First-principles data

Within rev-vdW-DF2, a neutral Te vacancy in trigonal Te [P3221] (27-atom cell) is found to have an avg. 1NN radial relaxation around the defect (+ outward, − inward) of -0.394 Å and a displacement d_max of the most displaced host atom of 0.414 Å. A neutral phosphorus-on-cobalt antisite defect (PCo) in CaCo₂P₂ [I4/mmm, no. 139] (25-site supercell) was studied in r2SCAN meta-GGA, where its avg. 1NN radial relaxation around the defect (+ outward, − inward) equals 0.176 Å and its displacement d_max of the most displaced host atom equals 0.176 Å. A neutral thallium monovacancy (VTl) (next to 3 P and 1 Sb) in Tl₃Al₃P₃SbAs₂ [P31m, no. 157] (36-site supercell) was studied in DFT (PBEsol), where its avg. 1NN radial relaxation around the defect (+ outward, − inward) equals -0.301 Å and its displacement d_max of the most displaced host atom equals 0.329 Å. Within DFT (PBEsol), a neutral silicon-on-germanium antisite defect (SiGe) (next to 2 Ge and 2 Si) in SnSiGe₂ [Pmm2, no. 25] (32-site supercell) is found to have an avg. 1NN radial relaxation around the defect (+ outward, − inward) of -0.046 Å and a displacement d_max of the most displaced host atom of 0.046 Å. A neutral Ga vacancy (site 1 of 2) in GaSe [P-6m2] (32-atom cell) was studied in PBE+D3(BJ), where its avg. 1NN radial relaxation around the defect (+ outward, − inward) equals -0.599 Å and its displacement d_max of the most displaced host atom equals 1.186 Å. A neutral Pb-on-Te antisite in PbCdTe2 [R-3m] (28-atom cell) was studied in DFT-LDA, where its avg. 1NN radial relaxation around the defect (+ outward, − inward) equals 0.001 Å and its displacement d_max of the most displaced host atom equals 0.118 Å. Within DFT (PBE), a neutral aluminum monovacancy (VAl) in In₃AlP₃As [R3m, no. 160] (32-site supercell) is found to have an avg. 1NN radial relaxation around the defect (+ outward, − inward) of -0.101 Å and a displacement d_max of the most displaced host atom of 0.338 Å. A neutral aluminum monovacancy (VAl) (next to 8 Al and 4 Cu) in Al₂Cu [Cmcm, no. 63] (36-site supercell) was studied in DFT (PBEsol), where its avg. 1NN radial relaxation around the defect (+ outward, − inward) equals -0.059 Å and its displacement d_max of the most displaced host atom equals 0.204 Å. A neutral indium-on-aluminum antisite defect (InAl) in InGaAl₂N₄ [P-42m, no. 111] (32-site supercell) was studied in DFT (PBEsol), where its avg. 1NN radial relaxation around the defect (+ outward, − inward) equals 0.208 Å and its displacement d_max of the most displaced host atom equals 0.208 Å. Within r2SCAN meta-GGA, a neutral Nb-on-Zr antisite in ZrNbC2 [R-3m] (28-atom cell) is found to have an avg. 1NN radial relaxation around the defect (+ outward, − inward) of -0.042 Å and a displacement d_max of the most displaced host atom of 0.042 Å. Within DFT (PBE), a neutral palladium-on-tellurium antisite defect (PdTe) in Pd₂TeSe₃ [P2₁, no. 4] (24-site supercell) is found to have an avg. 1NN radial relaxation around the defect (+ outward, − inward) of -0.291 Å and a displacement d_max of the most displaced host atom of 0.937 Å. A neutral sulfur monovacancy (VS) (site 4 of 4) in TaWMo₂S₈ [P-6m2, no. 187] (36-site supercell) was studied in PBE+D3(BJ), where its avg. 1NN radial relaxation around the defect (+ outward, − inward) equals 0.029 Å and its displacement d_max of the most displaced host atom equals 0.032 Å. Within rev-vdW-DF2, a neutral scandium-on-antimony antisite defect (ScSb) in ScGe₂SbTe₅ [P3m1, no. 156] (36-site supercell) is found to have an avg. 1NN radial relaxation around the defect (+ outward, − inward) of -0.144 Å and a displacement d_max of the most displaced host atom of 0.265 Å. A neutral copper-on-indium antisite defect (CuIn) in AgCuIn₄ [I422, no. 97] (24-site supercell) was studied in r2SCAN meta-GGA, where its avg. 1NN radial relaxation around the defect (+ outward, − inward) equals -0.037 Å and its displacement d_max of the most displaced host atom equals 0.115 Å. A neutral aluminum monovacancy (VAl) in MgAl₂O₄ spinel [Fd-3m, no. 227] (28-site supercell) was studied in DFT (PBE), where its avg. 1NN radial relaxation around the defect (+ outward, − inward) equals 0.208 Å and its displacement d_max of the most displaced host atom equals 0.232 Å. A neutral germanium monovacancy (VGe) in Ge₃N₄ [I-43d, no. 220] (28-site supercell) was studied in DFT (PBE), where its avg. 1NN radial relaxation around the defect (+ outward, − inward) equals 0.013 Å and its displacement d_max of the most displaced host atom equals 0.098 Å. A neutral phosphorus-on-arsenic antisite defect (PAs) (next to 3 Al and 1 In) in InAl₂As₂P [P3m1, no. 156] (54-site supercell) was studied in r2SCAN meta-GGA, where its avg. 1NN radial relaxation around the defect (+ outward, − inward) equals -0.059 Å and its displacement d_max of the most displaced host atom equals 0.059 Å. A neutral Ti vacancy in TiAl3O6 [R3] (40-atom cell) was studied in DFT (PBEsol), where its avg. 1NN radial relaxation around the defect (+ outward, − inward) equals 0.099 Å and its displacement d_max of the most displaced host atom equals 0.299 Å. A neutral Ba vacancy in Ba2ZrHfO6 [P4/mmm] (30-atom cell) was studied in DFT (PBEsol), where its avg. 1NN radial relaxation around the defect (+ outward, − inward) equals 0.093 Å and its displacement d_max of the most displaced host atom equals 0.121 Å. A neutral arsenic monovacancy (VAs) in GaAlAsSb [R3m, no. 160] (28-site supercell) was studied in DFT (PBEsol) (remark: doubtful), where its avg. 1NN radial relaxation around the defect (+ outward, − inward) equals -0.530 Å and its displacement d_max of the most displaced host atom equals 1.654 Å. Within PBE+D3(BJ), a neutral selenium monovacancy (VSe) (site 5 of 5) in Pt₃TeSe₅ [P3m1, no. 156] (36-site supercell) is found to have an avg. 1NN radial relaxation around the defect (+ outward, − inward) of 0.024 Å and a displacement d_max of the most displaced host atom of 0.123 Å. A neutral Si vacancy in NiSi2 [Fm-3m] (24-atom cell) was studied in DFT (PBEsol), where its avg. 1NN radial relaxation around the defect (+ outward, − inward) equals 0.050 Å and its displacement d_max of the most displaced host atom equals 0.066 Å. Within DFT (PBE), a neutral zirconium monovacancy (VZr) in HfZrO₄ [P-4m2, no. 115] (24-site supercell) is found to have an avg. 1NN radial relaxation around the defect (+ outward, − inward) of 0.104 Å and a displacement d_max of the most displaced host atom of 0.194 Å. Within DFT (PBE), a neutral sulfur monovacancy (VS) (next to 3 Cr and 1 Cu) in CuAlCr₄S₈ [F-43m, no. 216] (28-site supercell) is found to have an avg. 1NN radial relaxation around the defect (+ outward, − inward) of 0.205 Å and a displacement d_max of the most displaced host atom of 0.519 Å.